h-BN [P63/mmc], Br on N's site by DD-RSH-CAM -> distance from the Br atom to its nearest neighbour, B (charge -3) 2.12 Å, displacement of the Br atom from the lattice site (charge -3) 2.82 Å